formula & system & functional & remark & net Rh atom uptake per ALD cycle at 100 °C [atoms/nm²] \\
\hline
[RhCl(CO)$_2$]2 + N$_2$O thermal ALD of Rh on an Rh(111) substrate & doses: 10 Pa for 2 s then 100 Pa for 10 s, with 5 s purges & a mean-field microkinetic model on RPBE//rev-vdW-DF2 (worse than guessing on published processes) & this model missed its lab check; the model has no sink for the precursor's carbon, so any that stays limits growth; no growth of Rh; that may be false, as this functional puts deposition too far uphill & 0.00 \\